First-principles data

the reaction N2H4* → 2 NH2* on Mo(110) precovered with 7.1 CO per nm², 1.12 nm² cell by optB88-vdW//rev-vdW-DF2 (remark: the same calculation in rev-vdW-DF2 missed its lab check on clean surfaces' barriers) → forward barrier E_a,fwd, referenced to the adsorbed reactant 0.56 eV, transition-state energy relative to the separately adsorbed products 2.86 eV, change in transition-state energy from the clean surface, with both energies relative to the gas -0.31 eV
N2H4* dissociation to 2 NH2* on Rh(111) with 1.9 ethylcyclopentadienyl (EtCp) per nm², supercell area of 1.57 nm² by optB88-vdW//rev-vdW-DF2 (remark: the same calculation in rev-vdW-DF2 missed its lab check on clean surfaces' barriers) → forward barrier E_a,fwd, referenced to the adsorbed reactant 0.42 eV, transition-state energy relative to the separately adsorbed products 1.66 eV
reaction Ir(C2H4)2(acac)* → Ir(C2H4)(acac)* + C2H4* on Ir(211) precovered with 4.4 Al per nm², 1.82 nm² cell, acac: acetylacetonate by optB88-vdW//rev-vdW-DF2 (remark: the same calculation in rev-vdW-DF2 missed its lab check on clean surfaces' barriers; an adsorbed state may be short-lived; DFT didn't follow the whole path) → forward barrier E_a,fwd, referenced to the adsorbed reactant 0.62 eV
RuCl4* → RuCl3* + Cl* on Ru(0001) already carrying 7.9 × 10¹⁴ CO/cm², supercell area of 1.02 nm² by rev-vdW-DF2 (remark: this method missed its lab check on clean surfaces' barriers) → forward barrier E_a,fwd, referenced to the adsorbed reactant 0.36 eV, E_TS − E(gas-phase reactant) -3.88 eV, change in transition-state energy from the clean surface, with both energies relative to the gas 2.03 eV